Computed values

At the AM05 level, Zn2SSe [P3m1] (+1.5% uniaxial strain along [0001]) shows an E$_{strained}$ − E$_{unstrained}$ of 1.442 meV atom⁻¹ and a σ (uniaxial, tension positive) of 1.442 GPa.

According to r²SCAN, monoclinic Zn$_{3}$PI$_{3}$ [Pm, no. 6] has an average electron effective mass of 0.20 mₑ.

According to rVV10, β-oxalic acid (C$_{2}$H$_{2}$O$_{4}$) (at 4 GPa) has a lowest q = 0 optical phonon frequency ν$_{opt}$ (minus sign if imaginary) of 96.08 cm^-1.

At the r²SCAN level, trigonal AlGa$_{4}$ScAs$_{6}$ [P3m1, no. 156] (remark: without LO-TO splitting) shows an ω$_{max}$(Γ) of 369 cm^-1.

At the PBEsol level, rhombohedral BiFrBr$_{6}$ [R-3, no. 148] shows a mean atomic volume of 35.2 A^3/atom.

According to N12, cubic SnMn$_{4}$Mg [F-43m, no. 216] has an E$_{form}$ of 0.06 eV atom⁻¹.

According to PBEsol, BaSb [C2/m] has a bulk modulus of 31 GPa.

According to vdW-DF, tetragonal NiTa [P4/nmm, no. 129] has a mean atomic volume of 14.9 A^3/atom.

At the PBEsol level, rhombohedral ZnGaScO$_{4}$ [R3m, no. 160] (+1.5% biaxial strain in the (0001) plane, other dimensions held) shows a static dielectric constant of 17.7.

At the PBE0+SOC level, BeCd2ZnTe4 [R3m] (+3% biaxial strain in the (0001) plane) shows a mean atomic volume of 31.6 A^3/atom.

At the M06-SX level, orthorhombic In$_{2}$S$_{2}$Se [Imm2, no. 44] shows a calculated E$_{g}$ (direct) of 1.494 eV.

At the r²SCAN level, trigonal Au$_{2}$Pt$_{2}$Mo [P-3m1, no. 164] (-1% uniaxial strain along [1-100]) shows a cell parameter a of 2.795 Å, a c lattice constant of 11.89 Å, a ρ of 18.02 g cm⁻³, an average nearest-neighbour interatomic distance of 2.752 Å, a shortest bond length from Au to its first coordination sphere of 2.795 Å and a longest Au–X distance (X = first-shell neighbor) of 3.043 Å.